Computed values

| Formula | Space group | Theory | Calculated Eg [eV] |
|---|---|---|---|
| monoclinic Cd5HgS3Te2Se | Cm, No. 8 | DFT (LDA) | 0.23 |